Within DFT (LDA), Al9CoRuW in R3 (remark: doubtful: it includes the strain energy of another functional's geometry) is found to have a formation energy of -0.25 eV per atom.
Within LAK, Mo6AgSe8 in R-3 (remark: doubtful: it includes the strain energy of another functional's geometry) is found to have a formation energy of -0.52 eV per atom.
LiZrRhGe in F-43m was studied in DFT (LDA), where its formation energy equals -0.82 eV per atom.
Pb5SiO8 in P-1 was studied in rev-vdW-DF2, where its formation energy equals -1.50 eV per atom.
Within PET-MAD-S 1.6+D3(BJ) (machine-learned potential), BaKSb in F-43m is found to have a formation energy of -1.01 eV per atom.
PtTaW2 in Fm-3m was studied in DFT (LDA) (remark: doubtful: it includes the strain energy of another functional's geometry), where its formation energy equals 0.18 eV per atom.
PtSe2 in P21/c was studied in PET-OMAD-S (machine-learned potential) (remark: doubtful: it includes the strain energy of another functional's geometry), where its formation energy equals -0.28 eV per atom.
Mg4Se5TeZn2 in P3m1 was studied in DFT-r2SCAN, where its formation energy equals -1.16 eV per atom.
Within r2SCAN+rVV10, AlCr4Mo in F-43m is found to have a formation energy of 0.12 eV per atom.
Within PET-OMAD-S (machine-learned potential), MgCdGe in F-43m is found to have a formation energy of -0.12 eV per atom.
Within RPA@r2SCAN, NbAg in P4/mmm is found to have a formation energy of 0.31 eV per atom.
YO2 in C2/m was studied in DFT-r2SCAN, where its formation energy equals -3.30 eV per atom.
O9Sb2Sr3Zn in P-3m1 was studied in DFT-r2SCAN, where its formation energy equals -2.38 eV per atom.
ordered Ir2Si0.5Ge0.5 in Pmn21 was studied in AM05 (remark: doubtful: it includes the strain energy of another functional's geometry), where its formation energy equals -0.33 eV per atom.
Within r2SCAN+D3(BJ), C14Cl8S2 in P21/c is found to have a formation energy of -0.08 eV per atom.
Within DFT-r2SCAN, MoGa2 in P6222 is found to have a formation energy of -0.02 eV per atom.
C4H8N12O6 in P21/c was studied in rVV10, where its formation energy equals -0.12 eV per atom.
Within MACE-MPA-0 (machine-learned potential), AgBiNi3Sn2 in Cm is found to have a formation energy of -0.04 eV per atom.
B3Re in R-3m was studied in DFT-HSE06 (remark: doubtful: it includes the strain energy of another functional's geometry), where its formation energy equals -0.11 eV per atom.
S4Sc2Sn in Cmcm was studied in DFT-r2SCAN, where its formation energy equals -1.68 eV per atom.
Within DFT-HSE06, AuCu4Ir in Pmmm (remark: doubtful: it includes the strain energy of another functional's geometry) is found to have a formation energy of 0.09 eV per atom.
Within LAK, Ni3Pt5Si4 in I-42m (I-42m order with 58% unlike pairs) (remark: doubtful: it includes the strain energy of another functional's geometry) is found to have a formation energy of -0.59 eV per atom.
ordered K0.25Rb0.75I in Cmmm was studied in r2SCAN-L, where its formation energy equals -1.78 eV per atom.
Co3RhRu2 in Pmm2 was studied in MS1 (remark: doubtful: it includes the strain energy of another functional's geometry), where its formation energy equals 0.02 eV per atom.